When the fcc iridium (111) junction with a 7-atomic-plane N-terminated rock-salt TaN(111) liner (bottom-up layer order, 4:3:4 surface meshes in the common cell, largest strain 0.7%, in-plane misorientation of close-packed rows 30° between layers 1 and 2 and 30° between layers 2 and 3, crystal axes of the two leads aligned) is calculated with RPBE (remark: the same calculation in r2SCAN missed its lab check; an idealized interface; a layer is distorted or partly rebuilt; counted to the lower form of the bare face), the work of adhesion per unit area between the lower iridium crystal and TaN is 1.74 J/m² and the work of adhesion between the TaN and the upper Ir is 1.74 J/m².
When the Al-terminated θ-CuAl2(110) / 7 atomic planes of N-terminated rock-salt TaN(111) / Al-terminated θ-CuAl2(110) junction (listed from the bottom up, matched at 3:7:3 surface cells, strained by up to 2.1%, each crystal's close-packed rows turned from the last one's by 17° then 17°) is calculated with DFT (PBEsol) (remark: the same calculation in r2SCAN missed its lab check; an idealized interface; a layer is distorted or partly rebuilt; this functional has a lower form; counted to the lower form of the bare face), the work of adhesion between the lower CuAl2 and the TaN is 0.91 J/m² and the adhesion work between TaN and the top CuAl2 is 0.87 J/m².
When the hcp Ru(0001) / 3 atomic planes of O-terminated rutile RuO2(100) / hcp Ru(0001) junction (from bottom to top, 12:5:12 cell coincidence, strain no more than 3%, close-packed rows aligned) is calculated with RPBE (remark: the same calculation in r2SCAN missed its lab check; an idealized interface; a layer is distorted or partly rebuilt; a lower structure may exist), the work of adhesion per unit area between the lower ruthenium crystal and RuO2 is 2.49 J/m².